Relaxed structures from a DFT study of one impact of a neutral 15 eV He atom on bare W(100); incident along the normal, on a line that passes 1.45 Å from W at the top and 1.35 Å from W 1.5 Å below the top

They can include metastable forms, forms that only their symmetry keeps from distorting, and reference structures, such as a clean host or a free molecule. Many lattices were held, and may come from another functional. Learned potentials proposed many of the starting structures, and made any amorphous part.

A slab after an impact (1 He and 64 W atoms), relaxed in RPBE with the first 8 atoms held:
65
Lattice="0 8.9415 0 -8.9415 -4.4708 0 0 0 25.1" pbc="T T F"
W -4.471 -2.235 2
W -6.706 0 2
W -2.235 0 2
W -4.471 2.235 2
W 0 2.235 2
W -6.706 4.471 2
W -2.235 4.471 2
W 0 6.706 2
W -6.707 -2.238 3.432
W -4.471 0.002 3.429
W -6.706 2.231 3.43
W -2.235 2.237 3.431
W -4.468 4.468 3.43
W -0.001 4.47 3.429
W -2.232 6.707 3.429
W 0.001 8.94 3.432
W -8.94 -2.235 5.103
W -4.47 -2.233 5.096
W -6.708 0 5.104
W -2.23 -0.001 5.104
W -8.939 2.235 5.102
W -4.471 2.235 5.111
W -6.705 4.47 5.103
W -2.233 4.472 5.109
W -8.939 -4.47 6.684
W -6.71 -2.239 6.671
W -4.475 0.001 6.661
W -6.704 2.236 6.68
W -2.24 2.234 6.676
W -4.467 4.471 6.664
W 0.001 4.47 6.686
W -2.231 6.71 6.665
W -8.932 -2.236 8.316
W -6.707 -0.004 8.307
W -2.236 -0.004 8.314
W -4.464 2.236 8.3
W -6.701 4.479 8.307
W -2.234 4.47 8.318
W -4.471 6.701 8.277
W -0.013 6.707 8.307
W -6.725 -2.232 9.895
W -4.469 -0.003 9.859
W -0.007 0.002 9.907
W -6.718 2.238 9.89
W -2.217 2.231 9.883
W -4.461 4.478 9.877
W -0.01 4.467 9.932
W -2.214 6.707 9.894
He -4.455 -2.191 11.024
W -4.457 2.233 11.422
W -8.915 2.229 11.47
W -0.074 2.24 11.522
W -6.653 -0.049 11.566
W -2.28 -0.049 11.629
W -6.633 4.535 11.562
W -2.274 4.518 11.624
W -4.512 6.662 12.746
W -2.254 2.174 12.998
W -8.727 0.177 13.073
W -4.578 0.371 13.149
W -6.781 2.31 13.132
W -8.736 4.293 13.079
W -1.966 6.703 13.147
W -7.1 -2.243 13.161
W -4.517 4.058 13.175
